Simulation summary

At the VASP (mBJ) level, 4e15 cm-3 doped 3C-AlGaN2 of thickness 20 µm shows a BV of 5530 V, a log10 tunnel current at BV of -12 A/cm², an electric field for an electron ionisation coefficient of 10⁴ cm⁻¹ of 4.12 MV/cm, an electron drift velocity at breakdown of 0.834 10⁷ cm/s and a hole impact ionization threshold energy of 5.30 eV. At the VASP (PBE) level, a 10 µm zinc-blende GaN layer doped at 1×10¹⁶ cm⁻³ shows a BV of 567 V, a log10 tunnel current at BV of -4.02 A/cm², an electron drift velocity at breakdown of 1.18 10⁷ cm/s and a hole impact ionization threshold energy of 2.93 eV. At the VASP (mBJ) level, a 10 µm zinc-blende BP layer doped at 4×10¹⁶ cm⁻³ shows a BV of 90.2 V, an electric field for an electron ionisation coefficient of 10⁴ cm⁻¹ of 1.00 MV/cm and an electron drift velocity at breakdown of 1.22 10⁷ cm/s. At the VASP (PBE) level, 1.4-µm-thick AlGaIn2As4 doped at 2×10¹⁶ cm⁻³ shows a BV of 22.0 V, a log10 tunnel current at BV of 5.97 A/cm² and a field at which a hole creates 10⁴ electron–hole pairs per centimetre travelled of 0.250 MV/cm.